{"formula": "Fe₆GaTl", "sg": "P4/mmm", "case": "+1.5% equibiaxial strain in (001), other strain components zero", "xc": "r2SCAN", "density of states within about 0.2 eV of the Fermi energy [states/eV per atom]": 0.597, "spin polarisation in the vicinity of the Fermi level [%]": -40.43, "largest on-site spin moment [μB]": 2.792, "μ_orb of the most magnetic element [μB]": 0.064, "E_strained − E_unstrained [meV atom⁻¹]": 5.129, "avg. in-plane stress (+ = tension) [GPa]": 3.704}
{"formula": "NiAs-type IrSn", "case": "3 GPa", "xc": "HSE06", "density of states within about 0.2 eV of the Fermi energy [states/eV per atom]": 0.278, "Fermi-surface average of v_F [10⁵ m/s]": 10.49}
{"formula": "Sc₃Hf₂N₄", "sg": "R3̄m", "case": "uniaxially strained by +1% along [0001]", "xc": "r2SCAN-L", "density of states within about 0.2 eV of the Fermi energy [states/eV per atom]": 0.331}
{"formula": "Ta₆IrRh", "sg": "Pm3̄", "xc": "r2SCAN+SOC", "density of states within about 0.2 eV of the Fermi energy [states/eV per atom]": 0.392}
{"formula": "Ti₅Hf", "sg": "Amm2", "case": "using the Ti₅Ta cell parameters", "xc": "r2SCAN", "density of states within about 0.2 eV of the Fermi energy [states/eV per atom]": 0.974}
{"formula": "AlAgF₆", "sg": "R3̄", "xc": "TM", "remark": "doubtful: a missing or small moment may come from starting with too little spin, or none", "density of states within about 0.2 eV of the Fermi energy [states/eV per atom]": 1.313}
{"formula": "Y₂Cu₂Te", "sg": "P6̄m2", "xc": "LDA", "density of states within about 0.2 eV of the Fermi energy [states/eV per atom]": 0.619}
{"formula": "Hf₂NbSi₂Ge", "sg": "Cmmm", "xc": "HLE17", "remark": "doubtful", "density of states within about 0.2 eV of the Fermi energy [states/eV per atom]": 0.513}
{"formula": "Cr₃Al₄", "sg": "I4/mmm", "xc": "PBEsol", "density of states within about 0.2 eV of the Fermi energy [states/eV per atom]": 0.485, "spin polarisation in the vicinity of the Fermi level [%]": -15.06, "largest on-site spin moment [μB]": 1.843, "magnetocrystalline anisotropy energy (MAE, easy axis positive) [meV atom⁻¹]": 0.023, "E_MCA/V (easy axis positive) [MJ/m³]": 0.275, "μ_orb of the most magnetic element [μB]": 0.001}
{"formula": "iridium monosilicide", "sg": "Pmmn", "case": "using the NiSi cell parameters", "xc": "vdW-DF-cx", "density of states within about 0.2 eV of the Fermi energy [states/eV per atom]": 0.717, "Fermi-surface average of v_F [10⁵ m/s]": 3.608}
{"formula": "Ti₃Ru₂Fe", "sg": "P4/mmm", "case": "3 GPa", "xc": "PBEsol", "density of states within about 0.2 eV of the Fermi energy [states/eV per atom]": 0.323}
{"formula": "CrB-type manganese monoboride", "xc": "optB88-vdW", "density of states within about 0.2 eV of the Fermi energy [states/eV per atom]": 0.648, "Fermi-surface average of v_F [10⁵ m/s]": 2.574, "spin polarisation in the vicinity of the Fermi level [%]": 17.81, "largest on-site spin moment [μB]": 1.678}
{"formula": "Sc₂Bi₂TeSe", "sg": "P4mm", "case": "biaxially strained by -1% in the (100) plane", "xc": "LDA", "density of states within about 0.2 eV of the Fermi energy [states/eV per atom]": 0.190}
{"formula": "VFe2Al", "sg": "Fm-3m", "case": "+0.5% biaxial strain in the (001) plane", "xc": "AM05", "density of states within about 0.2 eV of the Fermi energy [states/eV per atom]": 0.119}
{"formula": "LaPd₃B", "sg": "Pm3̄m", "xc": "PBEsol", "density of states within about 0.2 eV of the Fermi energy [states/eV per atom]": 0.859}
{"formula": "Sc₄AsS₄", "sg": "C2/m", "case": "uniaxially strained by +3% along [100]", "xc": "LDA", "density of states within about 0.2 eV of the Fermi energy [states/eV per atom]": 0.279}
{"formula": "SrCaP₄", "sg": "C2", "case": "2 GPa", "xc": "HSE06", "remark": "doubtful: the k-mesh, or the interpolation on it, may be too coarse", "density of states within about 0.2 eV of the Fermi energy [states/eV per atom]": 0.164}
{"formula": "WPd6Ga", "sg": "P4/mmm", "xc": "r2SCAN", "density of states within about 0.2 eV of the Fermi energy [states/eV per atom]": 0.651}
{"formula": "LaNi2In", "sg": "P63/mmc", "xc": "MS-PBEl", "density of states within about 0.2 eV of the Fermi energy [states/eV per atom]": 0.693}
{"formula": "FeNi5", "sg": "Pmmm", "xc": "PBEsol", "density of states within about 0.2 eV of the Fermi energy [states/eV per atom]": 1.149, "spin polarisation in the vicinity of the Fermi level [%]": -70.41, "largest on-site spin moment [μB]": 2.637}
{"formula": "Ti₆Ge₂Ta", "sg": "P6̄2m", "xc": "SCAN", "density of states within about 0.2 eV of the Fermi energy [states/eV per atom]": 0.801}
{"formula": "CaScSn6", "sg": "P4/mmm", "xc": "r2SCAN", "density of states within about 0.2 eV of the Fermi energy [states/eV per atom]": 0.378}
{"formula": "HfAuF₆", "sg": "Fm3̄m", "xc": "PBEsol", "density of states within about 0.2 eV of the Fermi energy [states/eV per atom]": 0.709}
{"formula": "molybdenum diarsenide", "sg": "Cmc2₁", "case": "biaxially strained by -1% in the (001) plane", "xc": "HSE06", "density of states within about 0.2 eV of the Fermi energy [states/eV per atom]": 0.088}